wurtzite AlN, Ga_Al–Va_Al complex, charge -3, atom: N with 2 Al at 1.78 Å and 1 Ga at 1.85 Å, 1.9 Å from the defect / r2SCAN meta-GGA / net Bader charge on N in the ground state: -2.09 e / change in N Bader charge relative to the perfect crystal: 0.32 e
clean Mo(110) surface, N atom (in C10H24N3W; bonded to 2 C and W) of reacted W(NtBu)2(NMe2)2 (split into C10H24N3W (on Mo) and C2H6N (on Mo)), θ = 0.65 nm⁻² / r²SCAN on r²SCAN+rVV10 geometries (remark: other products may be lower) / N Bader charge (ground state): -1.25 e / Bader charge of N with the core hole (hole charge included): -1.19 e / adsorbate's uptake of Bader electrons in response to core ionisation (overstates the charge transfer): 0.76
pristine β-Si3N4(10-10), N atom (in C6H17HfN3; bonded to 2 C and Hf; one of 2 alike) of reacted Hf(NMe2)4 (split into C6H17HfN3 (on N and Si), H (on N) and C2H6N (on Si)), θ = 0.76 nm⁻² / r²SCAN on r²SCAN+rVV10 geometries (remark: other products may be lower) / N Bader charge (ground state): -1.29 e / Bader charge of N with the core hole (hole charge included): -1.21 e / adsorbate's uptake of Bader electrons in response to core ionisation (overstates the charge transfer): 0.30 / initial-state ΔBE(N 1s) range across like atoms (max − min): 0.27 eV
hydroxyl-terminated hexagonal La2O3(0001) with a surface OH density of 10.0 nm⁻², N atom (in C6H18N3Ti; bonded to 2 C and Ti; accepting an H bond from O; one of 3 alike) of the adsorbed product of the step O-H* + Ti(NMe2)4 → O-Ti(NMe2)3* + HNMe2, θ = 0.83 nm⁻² / r²SCAN on r²SCAN+rVV10 geometries (remark: one of several forms of this termination; the surface is metastable, as it has a lower form; the product may have lower forms; a little less sure, as it converged slowly) / Bader charge of N with the core hole (hole charge included): -1.20 e / adsorbate's uptake of Bader electrons in response to core ionisation (overstates the charge transfer): 0.20
bare cubic TaN(100), distorted, N atom (bonded to 2 C and Sn; N-C 1.45 Å, N-Sn 2.07 Å) of intact adsorbed Sn(NMe2)4, coverage 0.65 per nm² / r²SCAN on r²SCAN+rVV10 geometries (remark: the thin slab distorts; the surface is metastable, as it has a lower form; at best metastable, as a reacted form is lower) / N Bader charge (ground state): -1.29 e
Si(100)-(2×1) with one NH2 and one H coadsorbed on each dimer in a non-alternating arrangement along the row, surface N atom (bonded to 2 H, and to Si of the adsorbate; donating an H bond to N; 1.3 Å above the adsorbate-free surface's top heavy atom) beside reacted Si2H6 (split into H5NSi (with NH2 from the slab, with no bond to the surface) and SiH3 (on Si)), θ = 0.85 nm⁻² / r²SCAN on r²SCAN+rVV10 geometries (remark: other products may be lower) / N Bader charge (ground state): -1.67 e / Bader charge of N with the core hole (hole charge included): -1.46 e
one additional N atom incorporated in an amorphous Ru37Ta37N26 matrix, in one cell, at the highest saddle of the easiest endless path, with nearby atoms Ru 1.90, Ru 1.90, Ru 2.13, Ta 2.15, Ta 2.46 Å away / r2SCAN meta-GGA (remark: a learned potential made the glass) / net Bader charge of the nitrogen atom: -1.22 e / approximate partial volume of N: 9.7 Å³ / largest single-atom displacement in the host matrix (species: Ru): 0.42 Å
(10-10)-oriented GaN whose outermost Ga atoms each carry one NH2 and whose outermost N atoms each carry one H, surface N atom (bonded to 3 Ga, and to Ga of the adsorbate; 1.7 Å below the adsorbate-free surface's top heavy atom) beside the adsorbed product of the step N-H* + GaMe3 → N-GaMe2* + CH4, θ = 1.01 nm⁻² / r²SCAN on r²SCAN+rVV10 geometries (remark: the product may have lower forms) / N Bader charge (ground state): -1.61 e / Bader charge of N with the core hole (hole charge included): -1.35 e
clean TiN(100) slab, N atom (in C9H24N3Zr; bonded to 2 C and Zr, and to Ti of the surface; one of 2 alike) of the adsorbed product of the step Zr(NEtMe)4 → Zr(NEtMe)3* + NEtMe*, θ = 0.86 nm⁻² / r²SCAN on r²SCAN+rVV10 geometries (remark: the product may have lower forms) / N Bader charge (ground state): -1.28 e / initial-state ΔBE(N 1s) range across like atoms (max − min): 0.06 eV
TaSi2 (P6222), N migration by the interstitial mechanism, at the highest saddle for diffusion within the (001) plane, N next to 1 Si and 2 Ta / r2SCAN meta-GGA / N Bader charge: -1.84 e / nitrogen atomic volume V from Bader partitioning: 10.3 Å³
zincblende GaP, N_P–S_P complex, charge +1, atom: N with 4 Ga at 2.02 to 2.08 Å, part of the defect / r2SCAN meta-GGA / net Bader charge on N in the ground state: -1.36 e
bare Si0.5Ge0.5(100) in the p(2×2) buckled-dimer reconstruction, N atom (in H6NSi2; bonded to 2 Si, and to Si of the surface) of reacted trisilylamine (split into SiH3 (on Ge) and H6NSi2 (on Si)), θ = 0.82 nm⁻² / r²SCAN on r²SCAN+rVV10 geometries (remark: one random arrangement of the alloy; other products may be lower) / N Bader charge (ground state): -2.31 e / Bader charge of N with the core hole (hole charge included): -1.75 e / adsorbate's uptake of Bader electrons in response to core ionisation (overstates the charge transfer): 0.18
In2O3(111) (bixbyite, hydroxylated, bridging OH: 3.4 nm⁻²), N atom (in NH2; bonded to 2 H, and to 2 In of the surface) of the adsorbed product of the step OH* + NH3 → NH2* + H2O, θ = 0.56 nm⁻² / r²SCAN on r²SCAN+rVV10 geometries (remark: the product may have lower forms) / N Bader charge (ground state): -1.32 e / Bader charge of N with the core hole (hole charge included): -1.25 e / adsorbate's uptake of Bader electrons in response to core ionisation (overstates the charge transfer): 0.37
hydroxylated monoclinic HfO2(-111), with 2.3 terminal OH and 2.3 bridging OH per nm², N atom (in C10H24N3W; bonded to 2 C and W, and to Hf of the surface) of the adsorbed product of the step O-H* + W(NtBu)2(NMe2)2 → O-W(NtBu)2(NMe2)* + HNMe2, coverage 0.76 per nm² / r²SCAN on r²SCAN+rVV10 geometries (remark: the product may have lower forms) / N Bader charge (ground state): -1.28 e / Bader charge of N with the core hole (hole charge included): -1.20 e / adsorbate's uptake of Bader electrons in response to core ionisation (overstates the charge transfer): 0.23
hydroxyl-covered α-Al2O3(0001) bearing 5.1 bridging and 5.1 terminal OH per nm², N atom (bonded to 2 C, and to Al of the surface) of intact adsorbed pyridine, θ = 0.73 nm⁻² / r²SCAN on r²SCAN+rVV10 geometries (remark: a bond of the surface opens) / N Bader charge (ground state): -1.49 e / Bader charge of N with the core hole (hole charge included): -1.29 e / adsorbate's uptake of Bader electrons in response to core ionisation (overstates the charge transfer): 0.14
clean Cu(111) surface, N atom (bonded to 2 C and Si, and to Cu of the surface) of intact adsorbed trimethyl(pyrrolidino)silane, θ = 0.67 nm⁻² / r²SCAN on r²SCAN+rVV10 geometries / N Bader charge (ground state): -1.41 e / Bader charge of N with the core hole (hole charge included): -1.27 e / adsorbate's uptake of Bader electrons in response to core ionisation (overstates the charge transfer): 0.34